First-principles data

We ran r²SCAN+SOC on RhAu4(101) surface (#87) (10.2 Å film) and found that its calculated energy gap is 0.0 eV.

We ran r²SCAN on MoPd7 (#139) and found that its cell volume per atom is 15 A^3/atom.

We ran r²SCAN on the (10-10) surface of LiC6 (P6/mmm) (3.7 Å film) and found that its density of states N(E) averaged over approximately EF ± 0.2 eV is 0.169 states/eV per atom.

When the neutral iodine self-interstitial (I_i) in SrI4 (#2) (30-atom cell, I-rich) is calculated with PBEsol, the formation energy E_f is 0.6 eV.